{"formula": "cristobalite-like GeSe2", "sg": "I-42d, #122", "xc": "PET-OMat-S (machine-learned potential)", "V/N [A^3/atom]": 30}